DFT results

compound & system & functional & remark & length of the breaking O–H bond [Å] & Mayer bond order of the breaking O–H bond & incipient Mo–O bond distance [Å] & Mayer bond order of the incipient Mo···O bond & incipient Mo–H bond distance [Å] & Mayer bond order of the incipient Mo···H bond \\
\hline
the transition state of the gas-phase oxidative addition MoI4 + CH3OH → MoH(CH3O)I4 & singlet path & ωB97X-D3(BJ) & spin-contaminated & 1.59 & 0.13 & 2.03 & 0.74 & 1.68 & 0.62 \\